Simulation summary

Calculations on La2GaN3 in C2/c with r2SCAN+rVV10 yield an energy of formation of -1.33 eV/atom. With r2SCAN+U, we obtain for Fe4O5 in I4/m a net moment of 0.00 μB/atom. With r2SCAN, we obtain for Mn7Ti5 in P-3m1, no. 164 a bulk modulus of 63 GPa. Calculations on SnIn3O6 in R-3, no. 148 with linear response in r2SCAN yield an electron-phonon coupling λ of 0.25. With HSE06, we obtain for GaPrTe2 in P21/m, no. 11 (remark: 4f levels left out) a computed least direct gap of 1.38 eV. Calculations on the (20-1) surface of Sc5O7 in C2/m with r2SCAN yield a work function of 2.99 eV. Calculations on Ag2CdSiTeS3 in Cm with strained cells' levels (r2SCAN, without spin-orbit coupling) yield an electrons' deformation potential of 4.6 eV. With r2SCAN+U with independent particles and r2SCAN+U's gap, where absorption reaches 1 per μm, we obtain for double perovskite WFeCa2O6 (gap: own, wavelength: 500, thickness: 500) (remark: by direct transitions alone, 0.16 eV above the indirect gap) a photon energy at which absorption reaches 1 per μm of 1.93 eV. Calculations on Cu3Pd2Tb (11-20) in P6/mmm, no. 191 with r2SCAN yield a surface energy of 1.58 J/m2. Calculations on Fe3Se4S2 in Pm with r2SCAN yield a shear modulus of 108 GPa and a Young's modulus of 255 GPa. With r2SCAN, we obtain for SnCuON (0 1 2) in Pmc21, no. 26 a surface energy of 0.82 J/m2. With r2SCAN, we obtain for InZr4Ge7 in I-4m2, no. 119 a bulk modulus of 115 GPa. With r2SCAN, we obtain for CaZrB2O6 in R-3, no. 148 a density of 3.65 g/cm³, an energy above competing phases of 6 meV/atom and a cohesive energy of 6.86 eV/atom. Calculations on ZrMgLi in P4/nmm, no. 129 with r2SCAN yield a ratio of the second-greatest to the greatest of the three principal plasma energies of 1, a share of sunlight that a flat surface absorbs of 35 %, a transmittance of daylight through a film 200 nm thick of 0.00 %, a plasmonic quality −ε1/ε2 at 555 nm of 0.68, a reflectance at 555 nm of 65 % and a contrast of the reflectance between polarisations at 555 nm of 9 points. Calculations on Pd4Mn in I4/m, no. 87 (double counting: fixed, bands: pbesol, kelvin: 600) with PBEsol+DMFT at 600 K with a fixed double counting (remark: with mostly assumed scattering) yield a paramagnet's power factor at 600 K by DMFT of 66.5 μW/(cm K²) and a paramagnet's electronic thermal conductivity at 600 K by DMFT of 32.3 W/(m K). With Boltzmann equation in r2SCAN, we obtain for CuYTe2 in P2/m, no. 10 a share of the lattice thermal conductivity that is tunnelling between modes at 300 K by the Boltzmann equation in r2SCAN of 9.02 %, a ratio of the best direction's lattice thermal conductivity to the worst's at 300 K by the Boltzmann equation in r2SCAN of 1.81, a lattice thermal conductivity in its worst direction at 300 K by the Boltzmann equation in r2SCAN of 1.32 W/(m K), a mean width of the phonons, as a share of their frequency, at 300 K by the Boltzmann equation in r2SCAN of 3.68 % and a mean lattice thermal conductivity in r2SCAN at 300 K of 1.8 W/(m K).